Calculated properties

Formula	Symmetry	observed	Functional	Result
NbMo5N6	C2/m	-	r2SCAN meta-GGA	lattice constant a 12.44 Å; lattice constant b 2.865 Å; lattice constant c 7.562 Å; density 8.961 g/cm³; mean distance to the nearest neighbour 2.166 Å; β of the conventional cell 115.5 °
SC16 AlAs	-	AlAs (F-43m): shear modulus = 44 GPa, Young's modulus = 116 GPa	DFT-LDA	shear modulus (Hill average) 45.03 GPa; Young's modulus (Hill average) 112.6 GPa; elastic constant C11 131.8 GPa; elastic constant C12 46.91 GPa; elastic constant C44 46.84 GPa